Calculations on gas-phase H⁺ formation via e⁻ + CF3CH=CHF → H⁺ + CF3CCHF + 2e⁻ (parent molecule: (E)-1,3,3,3-tetrafluoropropene) with CCSD(T)//ωB97X-D3(BJ) yield a thermochemical reaction threshold ΔE(0 K) of 18.60 eV. Calculations on the formation of the IrO2H⁺/H⁻ ion pair in electron collisions with free IrO2H2 molecules with CCSD(T)//ωB97X-D3(BJ) (remark: not checked against measurements; some of this molecule's thresholds have a large triples correction) yield a thermochemical reaction threshold ΔE(0 K) of 11.80 eV. Calculations on the gas-phase dissociative ionization e⁻ + PbBr → Pb + Br⁺ + 2 e⁻ with r²SCAN-D4//ωB97X-D3(BJ) (remark: not checked against measurements; an atom's spin-orbit lowering may be too small) yield a thermochemical reaction threshold ΔE(0 K) of 14.75 eV. With CCSD(T)//ωB97X-D3(BJ), we obtain for the gas-phase dissociative electron attachment e⁻ + PH(NH2) → P(NH2) + H⁻ (remark: not checked against measurements; a structure keeps a stray imaginary mode; a ground state's spin is unsure) a thermochemical reaction threshold ΔE(0 K) of 2.49 eV. With ωB97M-V//ωB97X-D3(BJ), we obtain for the gas-phase dissociative electron attachment e⁻ + HfCl2(NEtMe) → HfCl(NEtMe)⁻ + Cl (remark: not checked against measurements) a thermochemical reaction threshold ΔE(0 K) of 4.64 eV. Calculations on the gas-phase dissociative electron attachment e⁻ + WCl(OH) → WCl⁻ + OH with ωB97M-V//ωB97X-D3(BJ) (remark: not checked against measurements; a ground state's spin is unsure) yield a thermochemical reaction threshold ΔE(0 K) of 3.60 eV. With B2GP-PLYP-D3(BJ)//ωB97X-D3(BJ), we obtain for the gas-phase DEA reaction SnH2Cl + e⁻ → SnH2 + Cl⁻ (remark: not checked against measurements) a thermochemical reaction threshold ΔE(0 K) of -0.71 eV. With CCSD(T)//ωB97X-D3(BJ), we obtain for the gas-phase dissociative ionization e⁻ + Nb(OEt) → Nb + OEt⁺ (rearranged) + 2 e⁻ (remark: not checked against measurements) a thermochemical reaction threshold ΔE(0 K) of 10.64 eV. With B2GP-PLYP-D3(BJ)//ωB97X-D3(BJ), we obtain for the gas-phase dissociative electron attachment e⁻ + Sn(O)Me → SnO + CH3⁻ (remark: not checked against measurements) a thermochemical reaction threshold ΔE(0 K) of 0.23 eV. Calculations on the gas-phase dissociative electron attachment e⁻ + AsHMe2 → AsHMe + CH3⁻ with B2GP-PLYP-D3(BJ)//ωB97X-D3(BJ) (remark: not checked against measurements) yield a thermochemical reaction threshold ΔE(0 K) of 2.68 eV. With B2GP-PLYP-D3(BJ)//ωB97X-D3(BJ), we obtain for the gas-phase dissociative electron attachment e⁻ + WHCl4 → WHCl3⁻ + Cl (remark: not checked against measurements) a thermochemical reaction threshold ΔE(0 K) of 1.21 eV. With B2GP-PLYP-D3(BJ)//ωB97X-D3(BJ), we obtain for the gas-phase dissociative electron attachment e⁻ + Cu(acac)(NCMe) → Cu(NCMe)⁻ (as loosely held pieces) + acac (NCMe: acetonitrile, acac: acetylacetonato) (remark: not checked against measurements) a thermochemical reaction threshold ΔE(0 K) of 3.25 eV. With r²SCAN-D4//ωB97X-D3(BJ), we obtain for the gas-phase dissociative electron attachment e⁻ + InMe(NMe3) → In(NMe3) + CH3⁻ (remark: not checked against measurements) a thermochemical reaction threshold ΔE(0 K) of 2.22 eV. With r²SCAN-D4//ωB97X-D3(BJ), we obtain for the gas-phase dissociative electron attachment e⁻ + AlMe(AsH3) → Al(AsH3)⁻ + CH3 (remark: not checked against measurements) a thermochemical reaction threshold ΔE(0 K) of 1.83 eV. With CCSD(T)//ωB97X-D3(BJ), we obtain for ScCl2(OH2)⁺ formation from gas-phase ScCl3(OH2) (e⁻ + ScCl3(OH2) → ScCl2(OH2)⁺ + Cl + 2e⁻) (remark: not checked against measurements) a thermochemical reaction threshold ΔE(0 K) of 11.58 eV. Calculations on the ionizing electron–Mn(OAc) collision yielding neutral Mn, a rearranged OAc cation and 2 free electrons in the gas phase with B2GP-PLYP-D3(BJ)//ωB97X-D3(BJ) (remark: not checked against measurements) yield a thermochemical reaction threshold ΔE(0 K) of 11.25 eV.